Computed values

6-cation-layer unsupported (101) slab of anatase TiO2 (space group I41/amd), dopants in the middle layers: 1 Zr for Ti in a bare 2×1 cell of 39 Å² by one-shot HSE06 on r²SCAN+rVV10 orbitals and geometries (remark: not checked against measurements) -> solution energy (taking up monoclinic ZrO2 and giving off rutile TiO2) 0.545 eV per Zr